{"compound": "shorted thin-film capacitor of wurtzite-structured Ga₀.₆₇Sc₀.₃₃N(0001) with N-terminated VN(111) as top and bottom electrodes", "system": "t_FE = 8 cation layers, ordered alloy (minority-cation zigzag chains), B1-VN strained to match the FE, single domain, abrupt electrode/FE interfaces", "method": "PBEsol on r2SCAN+rVV10 geometries", "remark": "not checked against measurements; an electrode reconstructed", "out-of-plane electric field in the film (negative if it opposes the polarization) [MV/cm]": -1.8}
{"compound": "o-hafnium oxide", "space_group": "Pca2₁", "system": "complex of a substitutional yttrium impurity at the hafnium site and a substitutional carbon impurity at the oxygen site (Y(Hf)–C(O)), charge +1, at a 3-fold site of O, C1 symmetry, atom: the defect's C, with 2 O and 2 Hf as neighbours", "method": "r²SCAN", "single-atom (Einstein) wavenumber (stiffest axis, with all other atoms held) [cm-1]": 883, "single-atom (Einstein) wavenumber (middle axis, with all other atoms held) [cm-1]": 573, "single-atom (Einstein) wavenumber (softest axis, with all other atoms held) [cm-1]": 514}
{"compound": "reaction Ti(CH3)2(Cp)* → Ti(CH3)2* + (Cp)* on Si/Ti-terminated C54-TiSi2(131) (axes a < b < c)", "method": "rev-vdW-DF2", "remark": "this method missed its lab check; a much lower path may exist; DFT didn't follow the whole path", "activation barrier from the adsorbed reactant [eV]": 1.39}
{"compound": "O vacancy near the interface of SiO2 on Si3N4 (model 2)", "system": "within a-SiO₂, 2.2 Å beyond interface 1, first shell of 2 Si", "method": "r²SCAN", "remark": "one site in one model; the same calculation in HSE06 missed its lab check", "effective correlation energy U (charge +1) [eV]": -0.32, "effective correlation energy U (charge 0) [eV]": 4.09}